formula & space group & method & result \\
\hline
Hf4C2Bi & R-3m & r²SCAN & Fermi-level DOS projected onto Hf 5d orbitals (per eV per Hf atom) 0.65; Fermi-level DOS projected onto C 2p orbitals (per eV per C atom) 0.12; Fermi-level DOS projected onto Bi 6s orbitals (per eV per Bi atom) 0.034; Fermi-level DOS projected onto Bi 6p orbitals (per eV per Bi atom) 0.30 \\
SrTaIr2Al & I-4m2 & r²SCAN & Fermi-level DOS projected onto Sr 4d orbitals (per eV per Sr atom) 0.43; Fermi-level DOS projected onto Ta 5d orbitals (per eV per Ta atom) 0.90; Fermi-level DOS projected onto Ir 5d orbitals (per eV per Ir atom) 0.39; Fermi-level DOS projected onto Al 3p orbitals (per eV per Al atom) 0.54 \\